Computed values

trigonal Al₄B₂As₅Sb [P3m1, #156] was studied in SevenNet-0 (machine-learned potential), where its elastic constant C44 equals 23.14 GPa, its Poisson's ratio (Hill) equals 0.321, its empirically estimated Vickers hardness equals 4.238 GPa, its longitudinal sound velocity vl (polycrystalline) equals 5.064 km s⁻¹, its polycrystalline transverse sound velocity equals 2.601 km s⁻¹ and its Debye temperature (elastic) equals 314.9 K. Within PET-OMat-S (machine-learned potential), tetragonal Au₄RhSc₅ [P4/mmm, #123] is found to have an elastic constant C44 of 49.22 GPa, a Poisson's ratio (Hill) of 0.358, a longitudinal sound velocity vl (polycrystalline) of 3.999 km s⁻¹, a polycrystalline transverse sound velocity of 1.882 km s⁻¹ and a Debye temperature (elastic) of 235.8 K. tetragonal WTaB [P4/mbm, #127] was studied in MACE-MPA-0 (machine-learned potential), where its elastic constant C44 equals 144.6 GPa, its Poisson's ratio (Hill) equals 0.304, its longitudinal sound velocity vl (polycrystalline) equals 5.692 km s⁻¹, its polycrystalline transverse sound velocity equals 3.019 km s⁻¹ and its Debye temperature (elastic) equals 427.3 K. Hf2Al2NbN5 [R-3m] was studied in PET-OMat-S (machine-learned potential), where its elastic constant C44 equals 146.7 GPa, its Poisson's ratio (Hill) equals 0.283, its longitudinal sound velocity vl (polycrystalline) equals 6.646 km s⁻¹, its polycrystalline transverse sound velocity equals 3.657 km s⁻¹ and its Debye temperature (elastic) equals 556.1 K. Within MACE-MPA-0 (machine-learned potential), trigonal Sn₃Ge₂Si₃ [P3m1, #156] is found to have an elastic constant C44 of 26.17 GPa, a Poisson's ratio (Hill) of 0.310, an empirically estimated Vickers hardness of 3.808 GPa, a longitudinal sound velocity vl (polycrystalline) of 4.457 km s⁻¹, a polycrystalline transverse sound velocity of 2.337 km s⁻¹ and a Debye temperature (elastic) of 261.6 K. Within r2SCAN meta-GGA, cubic MnCrW₂ [Fm-3m, #225] is found to have an elastic constant C44 of 126.5 GPa, a Poisson's ratio (Hill) of 0.310, a longitudinal sound velocity vl (polycrystalline) of 5.728 km s⁻¹, a polycrystalline transverse sound velocity of 3.006 km s⁻¹ and a Debye temperature (elastic) of 421.2 K. Within HISS, trigonal Ag₂SrTe₂ [P-3m1, #164] (remark: doubtful: the cell is unstable against strain in DFT) is found to have an elastic constant C44 of 5.11 GPa and a Poisson's ratio (Hill) of 0.374. Hf3SnS5Se3 [P3m1] was studied in PET-OMAD-S+D3(BJ) (machine-learned potential), where its elastic constant C44 equals 16.84 GPa and its Poisson's ratio (Hill) equals 0.230. Within SevenNet-l3i5 (machine-learned potential), trigonal In₃Au₃Ni₃Cu [P3m1, #156] is found to have an elastic constant C44 of 22.34 GPa, a Poisson's ratio (Hill) of 0.396, a longitudinal sound velocity vl (polycrystalline) of 3.454 km s⁻¹, a polycrystalline transverse sound velocity of 1.435 km s⁻¹ and a Debye temperature (elastic) of 186.0 K. Within MACE-MPA-0 (machine-learned potential), hexagonal CuNi₆Ge [P-6m2, #187] is found to have an elastic constant C44 of 50.07 GPa, a Poisson's ratio (Hill) of 0.337, a longitudinal sound velocity vl (polycrystalline) of 5.345 km s⁻¹, a polycrystalline transverse sound velocity of 2.651 km s⁻¹ and a Debye temperature (elastic) of 395.4 K. Within PET-MAD-S 1.6 (machine-learned potential), CdHfRh4Zn2 [P4/mmm] is found to have an elastic constant C44 of 92.72 GPa, a Poisson's ratio (Hill) of 0.298, a longitudinal sound velocity vl (polycrystalline) of 4.942 km s⁻¹, a polycrystalline transverse sound velocity of 2.652 km s⁻¹ and a Debye temperature (elastic) of 358.8 K. Within BLYP, L12 Pd₃Ti is found to have an elastic constant C44 of 85.54 GPa, a Poisson's ratio (Hill) of 0.300, a longitudinal sound velocity vl (polycrystalline) of 5.098 km s⁻¹, a polycrystalline transverse sound velocity of 2.722 km s⁻¹ and a Debye temperature (elastic) of 360.0 K.